Computed values

Calculations on Sn2CuPd (P-3m1, No. 164) with r2SCAN yield a ratio of absorption cross-section to particle volume for a small sphere suspended in water at wavelengths of 400 to 700 nm of 14 μm²/μm³ and a ratio of absorption cross-section to particle volume for a small sphere suspended in water at wavelengths of 700 to 1350 nm of 3.8 μm²/μm³.
With r2SCAN, we obtain for In5Ca (Immm, No. 71) a ratio of absorption cross-section to particle volume for a small sphere suspended in water at wavelengths of 400 to 700 nm of 7.4 μm²/μm³ and a ratio of absorption cross-section to particle volume for a small sphere suspended in water at wavelengths of 700 to 1350 nm of 1.6 μm²/μm³.
Calculations on covellite CuS with r2SCAN yield a ratio of absorption cross-section to particle volume for a small sphere suspended in water at wavelengths of 400 to 700 nm of 11 μm²/μm³ and a ratio of absorption cross-section to particle volume for a small sphere suspended in water at wavelengths of 700 to 1350 nm of 24 μm²/μm³.
Calculations on PdSc6C4 (Cmcm, No. 63) with r2SCAN yield a ratio of absorption cross-section to particle volume for a small sphere suspended in water at wavelengths of 400 to 700 nm of 17 μm²/μm³ and a ratio of absorption cross-section to particle volume for a small sphere suspended in water at wavelengths of 700 to 1350 nm of 5.1 μm²/μm³.
Calculations on Pt2ScSi2 (C2/m, No. 12) with r2SCAN yield a ratio of absorption cross-section to particle volume for a small sphere suspended in water at wavelengths of 400 to 700 nm of 17 μm²/μm³ and a ratio of absorption cross-section to particle volume for a small sphere suspended in water at wavelengths of 700 to 1350 nm of 5.8 μm²/μm³.
With r²SCAN+rVV10, we obtain for Bi2In2Sr2P (C2/m, No. 12) a ratio of absorption cross-section to particle volume for a small sphere suspended in water at wavelengths of 400 to 700 nm of 19 μm²/μm³ and a ratio of absorption cross-section to particle volume for a small sphere suspended in water at wavelengths of 700 to 1350 nm of 4.8 μm²/μm³.
Calculations on NiCaGe3 (Cmmm, No. 65) with r2SCAN yield a ratio of absorption cross-section to particle volume for a small sphere suspended in water at wavelengths of 400 to 700 nm of 15 μm²/μm³ and a ratio of absorption cross-section to particle volume for a small sphere suspended in water at wavelengths of 700 to 1350 nm of 6.9 μm²/μm³.
Calculations on NiNbTi2 (P4/mmm, No. 123) with r2SCAN yield a ratio of absorption cross-section to particle volume for a small sphere suspended in water at wavelengths of 400 to 700 nm of 13 μm²/μm³ and a ratio of absorption cross-section to particle volume for a small sphere suspended in water at wavelengths of 700 to 1350 nm of 3.7 μm²/μm³.
Calculations on Ca2LaIr (Pnma) with r2SCAN yield a ratio of absorption cross-section to particle volume for a small sphere suspended in water at wavelengths of 400 to 700 nm of 23 μm²/μm³ and a ratio of absorption cross-section to particle volume for a small sphere suspended in water at wavelengths of 700 to 1350 nm of 7.0 μm²/μm³.
Calculations on Nb2Se (P4/nmm, No. 129) with r²SCAN+rVV10 yield a ratio of absorption cross-section to particle volume for a small sphere suspended in water at wavelengths of 400 to 700 nm of 14 μm²/μm³ and a ratio of absorption cross-section to particle volume for a small sphere suspended in water at wavelengths of 700 to 1350 nm of 4.3 μm²/μm³.
With r2SCAN, we obtain for Pt4La2LiGe3 (P-4m2, No. 115) a ratio of absorption cross-section to particle volume for a small sphere suspended in water at wavelengths of 400 to 700 nm of 19 μm²/μm³ and a ratio of absorption cross-section to particle volume for a small sphere suspended in water at wavelengths of 700 to 1350 nm of 8.1 μm²/μm³.
With r2SCAN, we obtain for CrV2B2 (P4/mbm, No. 127) a ratio of absorption cross-section to particle volume for a small sphere suspended in water at wavelengths of 400 to 700 nm of 10 μm²/μm³ and a ratio of absorption cross-section to particle volume for a small sphere suspended in water at wavelengths of 700 to 1350 nm of 3.9 μm²/μm³.